We ran PET-OMat-S (machine-learned potential) on Au3In3Sn in R-3 and found that its volume is 25.6 A^3/atom. When Rb$_2$OsO$_4$ in I$\bar{4}$2m, no. 121 is calculated with DFT-LDA, the volume is 22.4 A^3/atom. We ran HSE06+D3 on Al$_5$GaSe$_6$ in Cm, no. 8 and found that its volume is 25.2 A^3/atom. We ran MACE-MPA-0 (machine-learned potential) on MnCoO$_4$ in Imma, no. 74 and found that its volume is 11.1 A^3/atom. When Mg$_2$Zn$_3$CdSe$_4$Te$_2$ in Cm, no. 8 is calculated with MACE-MPA-0 (machine-learned potential), the volume is 27.9 A^3/atom. When Ba$_2$NiB$_2$O$_6$ in C2/m, no. 12 is calculated with SevenNet-l3i5 (machine-learned potential), the volume is 13.1 A^3/atom. We ran r2SCAN+D3(BJ) on AlS in C2/m, no. 12 and found that its volume is 21.7 A^3/atom. We ran DFT (PBEsol) on BaSrSn$_2$N$_4$ in I$\bar{4}$, no. 82 and found that its volume is 17.5 A^3/atom. We ran hybrid DFT (HSE06) on BaSrPBr in R3m, no. 160 and found that its volume is 34.8 A^3/atom. When In2GaN3 in P-3m1 is calculated with PET-OMAD-S (machine-learned potential), the volume is 11.5 A^3/atom. We ran DFT (r2SCAN) on Zr$_5$GaSn$_2$ in I4/mcm, no. 140 and found that its volume is 21.6 A^3/atom. When CuZnOS in P3m1, no. 156 is calculated with MACE-MPA-0 (machine-learned potential), the volume is 15.2 A^3/atom. When ZnN$_6$ in C2, no. 5 is calculated with hybrid DFT (HSE06), the volume is 14.9 A^3/atom. When Ag$_4$Cl$_2$IBr in I$\bar{4}$, no. 82 is calculated with DFT (r2SCAN), the volume is 29.6 A^3/atom. We ran DFT (PBEsol) on Sr4Ni3PdIn4 in Pm and found that its volume is 22.9 A^3/atom. When BaSr$_2$CaS$_4$ in Cmmm, no. 65 is calculated with DFT (r2SCAN), the volume is 27.8 A^3/atom.